Compound  Case  Functional  Remark  Log10 of the equilibrium fractional coverage by the intact molecule, ignoring reactions (250 °C)
amorphous SiO₂ surface with an OH density of 4.1 nm⁻²  (cyclopentadienyl)tris(dimethylamido)zirconium adsorbed on a full inhibitor layer of (dimethylamino)trimethylsilane (bound by SiMe3(NMe2) + H* → SiC3H9* + C2H7N; 2.8 per nm²), less one molecule per cell,, surface cell area 1.45 nm², p = 10 Pa  transition-state theory on HSE06-D3(BJ)//r2SCAN+rVV10  not checked against measurements; one patch of a glass that a learned potential made; the slab has a lower form; with estimated vibrations  -7.8
clean TiN(100)  Mo(CO)6 adsorbed on a full inhibitor layer of 1,2,4-triazole (bound by triazole → C2H2N3* + ½ H2; 5.6 per nm²), less one molecule per cell,, surface cell area 1.78 nm², p = 10 Pa  transition-state theory on optB88-vdW//r2SCAN+rVV10  not checked against measurements; with estimated vibrations  -3.9
bare W(110)  H2O adsorbed on a full inhibitor layer of (dimethylamino)dimethyl(octyl)silane (bound by SiMe2(nOct)(NMe2) → SiC11H26N* + CH3*; 1.3 per nm²), 1.48 nm² cell, gas at 10 Pa  transition-state theory on r2SCAN+rVV10  this method missed its lab check on layers' densities and losses  -8.9
clean ruthenium (0001) surface  tetrakis(dimethylamido)hafnium adsorbed on a full inhibitor layer of 1-octanethiol (bound by OctSH → C8H17S* + ½ H2; 5.7 per nm²), less one molecule per cell,, surface cell area 1.57 nm², p = 10 Pa  transition-state theory on r2SCAN+rVV10  not checked against measurements; the reference layer relaxed to a lower form; with estimated vibrations  -10.1
clean copper (111) surface  (benzene)(1,3-cyclohexadiene)ruthenium adsorbed on a full inhibitor layer of butanethiol (bound by BuSH → C4H9S* + ½ H2; 6.1 per nm²), less one molecule per cell,, surface cell area 1.48 nm², p = 10 Pa  transition-state theory on r2SCAN+rVV10  not checked against measurements; with estimated vibrations  -8.9
monoclinic HfO₂(1̄11) hydroxylated to 2.3 OH/nm² at terminal sites and 2.3 OH/nm² at bridging sites  HfCl4 adsorbed on a full inhibitor layer of butanethiol (bound by BuSH + OH* → C4H9S* + H2O; 3.8 per nm²), surface cell area 1.31 nm², p = 10 Pa  transition-state theory on r2SCAN+rVV10  not checked against measurements; it binds more strongly between the inhibitors; rates may be too high at low temperature; with estimated vibrations  -4.9
model Ru native oxide: disordered RuO₂ overlayer on Ru(0001), 3.8 OH per nm²  tricarbonyl(trimethylenemethane)ruthenium adsorbed on a full inhibitor layer of pyridine (bound by pyridine → pyridine*; 1.9 per nm²), surface cell area 1.57 nm², p = 10 Pa  transition-state theory on r2SCAN+rVV10  not checked against measurements; one patch of a glass that a learned potential made; the reference layer relaxed to a lower form; with estimated vibrations  -4.0
amorphous Al2O3 with 7.2 OH per nm², carrying the product of O-H* + Ru(EtCp)(NC4H4) → O-Ru(EtCp)* + pyrrole  H2 adsorbed, 1.11 nm² cell, gas at 10 Pa  transition-state theory on ωB97M-V//r2SCAN+rVV10  not checked against measurements; one patch of a glass that a learned potential made; the precursor's own reaction is doubtful; the reference surface relaxed to a lower form; the slab has a lower form  -8.3